First-principles data

Compound & Symmetry & Theory & Remark & Result \\
\hline
AlScZr2 & Pmm2 & GGA-PBEsol & without LO-TO splitting & highest phonon wavenumber at q = 0 (without LO–TO splitting) 272 1/cm \\
Ge2S3Se & P-3m1, #164 & LDA & - & computed minimum direct band gap 0.372 eV \\